crystal & symmetry & case & theory & remark & result \\
\hline
amorphous In-Ga-Zn oxide (In:Ga:Zn = 1:2:1) & - & hydroxyl's H at interstitial H (charge +1) & LAK on r2SCAN geometries & such values missed their lab check, which had only other elements; a learned potential made the glass; some sites include a lasting rearrangement of the glass & size of the quadrupole coupling C_Q of ²H (mean over 32 sites) 0.243 MHz; size of the quadrupole coupling C_Q of ²H (lowest of 32 sites) 0.155 MHz; size of the quadrupole coupling C_Q of ²H (highest of 32 sites) 0.311 MHz; scatter (1σ) of the size of the quadrupole coupling C_Q of ²H (over 32 sites) 0.043 MHz; size of the quadrupole coupling C_Q of ²H (mean over the 8 sites where its O is bonded to 2 Ga) 0.244 MHz; size of the quadrupole coupling C_Q of ²H (mean over the 5 sites where its O is bonded to 1 Ga and 1 Zn) 0.239 MHz \\
a-TiSi2O6 & - & one HCl molecule, static geometry at the minimum-energy site of one simulation cell, centre 2.96 Å from the closest atom of the guest-free glass, closest contact H···O = 2.02 Å & r2SCAN+rVV10 & a learned potential made the glass; for the intact gas, which may also react with the glass & Bader charge of the molecule 0.00 e; bond length in the molecule 1.289 Å; largest displacement of an atom of the glass 0.07 Å; strain energy of the glass 0.02 eV \\
gaseous MgCl(OSiMe3) & - & name: chloro(trimethylsiloxo)magnesium & binary-encounter-Bethe (BEB) theory on G0W0 levels//ωB97X-D3(BJ) & not checked against measurements & total electron-impact ionization cross section at 12 eV 0.483 Å²; total electron-impact ionization cross section at 15 eV 2.97 Å²; total electron-impact ionization cross section at 20 eV 8.07 Å²; total electron-impact ionization cross section at 30 eV 14.8 Å²; total electron-impact ionization cross section at 50 eV 19.9 Å²; total electron-impact ionization cross section at 70 eV 20.7 Å² \\
hexagonal NbB2 (niobium diboride) & P6/mmm & F interstitial migration & PBEsol on rescaled r2SCAN geometries & not checked against measurements; the real crystal is probably full of vacancies, unlike this ideal one & migration barrier for diffusion within the (001) plane (without zero-point energy) 0.47 eV; migration barrier for diffusion within the (001) plane (with zero-point energy from r2SCAN) 0.45 eV \\